crystal & symmetry & system & method & remark & result \\
\hline
4H-carborundum & P6$_3$mc, No. 186 & Ca$_{Si}$, lowest-energy configuration for each charge state & r2SCAN meta-GGA & not checked against measurements & lowest principal value of the defect elastic dipole, q = -2, Fermi energy at the valence-band maximum (expansion positive) 20.7 eV; middle of the three eigenvalues of the elastic dipole P, charge state q = -2, Fermi level pinned at the VBM, P > 0 for expansion 20.7 eV; highest elastic dipole principal value for the defect with charge -2, Fermi level at the top of the valence band (expansion positive) 22.2 eV \\
anatase (titania) & - & Ge$_{i}$, most stable configuration on the diffusion path & DFT (PBEsol) & not checked against measurements & lowest principal value of the defect elastic dipole, q = +4, Fermi energy at the valence-band maximum (expansion positive) 16.9 eV; middle of the three eigenvalues of the elastic dipole P, charge state q = +4, Fermi level pinned at the VBM, P > 0 for expansion 22.7 eV; highest elastic dipole principal value for the defect with charge +4, Fermi level at the top of the valence band (expansion positive) 25.8 eV \\